With r2SCAN+rVV10, we obtain for CF4 adsorbed on bare Ni(111) (coverage 1.20 per nm², intact) a Q_Bader(adsorbate), net of -0.05 e, a ΔWF on adsorption of -0.17 eV and a size of the Hirshfeld-partitioned spin moment on the adsorbed species of 0.00 Bohr magnetons.
With r2SCAN+rVV10, we obtain for (H3Si)3N adsorbed on pristine GaN(10-10) (coverage 1.01 per nm², intact) (remark: at best metastable, as a reacted form is lower in r2SCAN+rVV10) a Q_Bader(adsorbate), net of 0.06 e and a vacuum energy level shift on adsorption of -0.72 eV.
With r2SCAN+rVV10, we obtain for atomic N adsorbed on α-cristobalite SiO2(101) with 4.9 Cl per nm² (coverage 0.61 per nm²) (remark: at best metastable, as a reacted form is lower in r2SCAN+rVV10) a Q_Bader(adsorbate), net of -0.01 e, a vacuum energy level shift on adsorption of -0.01 eV and a size of the Hirshfeld-partitioned spin moment on the adsorbed species of 2.88 Bohr magnetons.
With rev-vdW-DF2, we obtain for Ti(CH3)Cl3 on Al-terminated γ-TiAl(110) with 8.8 Cl nm⁻² preadsorbed (1.37 nm² cell) (remark: the surface itself rearranges; the layer rearranges into a lower form than its reference; an adsorbed state may be short-lived; the search may have missed a lower arrangement of the layer; may include a further rebuilding of the surface; the layer is metastable) an adsorbate net charge from Bader charge analysis of -0.04 e, an adsorption-induced work function shift Δφ of -0.10 eV and a maximum harmonic vibrational wavenumber of the adsorbate of 3014 cm-1.
Calculations on Rh(hfac)(CO)2 adsorbed on Rh(111) precovered with 4.5 C2H5 per nm² (1.57 nm² cell, hfac: hexafluoroacetylacetonate) with rev-vdW-DF2 yield an adsorbate net charge from Bader charge analysis of -0.67 e, an adsorption-induced work function shift Δφ of 0.40 eV and a maximum harmonic vibrational wavenumber of the adsorbate of 3140 cm-1.
Calculations on atomic H adsorbed on Al-terminated RuAl(100) precovered with 2.5 (EtCp) per nm² (1.61 nm² cell) with rev-vdW-DF2 (remark: the layer rearranges into a higher form than its reference, and a lower one may exist; the search may have missed a lower arrangement of the layer) yield an adsorbate net charge from Bader charge analysis of -0.42 e, an adsorption-induced work function shift Δφ of 0.06 eV and a maximum harmonic vibrational wavenumber of the adsorbate of 1821 cm-1.
With r2SCAN+rVV10, we obtain for the MoF6 adsorption complex on clean Cu(100) (coverage 0.99 per nm², intact) a Q_Bader(adsorbate), net of -1.14 e, a ΔWF on adsorption of 1.16 eV and a size of the Hirshfeld-partitioned spin moment on the adsorbed species of 1.32 Bohr magnetons.
Calculations on a CH3 adsorbate on Al-terminated Al3Ti(110) bearing 6.4 I atoms nm⁻² (1.4 nm² cell) with rev-vdW-DF2 (remark: an adsorbed state may be short-lived; the layer has a lower arrangement that the search missed) yield an adsorbate net charge from Bader charge analysis of -0.68 e, an adsorption-induced work function shift Δφ of -0.05 eV and a maximum harmonic vibrational wavenumber of the adsorbate of 3021 cm-1.